{"compound": "dimerized Si(100)-(2×1) slab with one Si–OH and one Si–H bond per dimer (all Si–OH on the same side of the row)", "system": "band of the symmetric Si-C stretch of CH3 bonded to Si (mixed with the symmetric Si-O stretch of O bonded to two Si; rock of CH3 bonded to Si; one mode per cell) at the reacting site after the step O-H* + SiMe3(NMe2) → O-SiMe3* + HNMe2, lateral cell size 1.2 nm²", "method": "PBEsol", "remark": "the product may have lower forms", "band position (harmonic approximation) [1/cm]": 638}
{"compound": "alpha-quartz silicon dioxide", "space_group": "P3₂21, #154", "system": "Liᵢ-N(O) associate, charge +1, C1 symmetry, local vibrational mode: the only one, in a phonon gap", "method": "PBEsol at r2SCAN's lattice", "remark": "its lab check passed, but had no case like this", "harmonic wavenumber ν̃ [1/cm]": 980}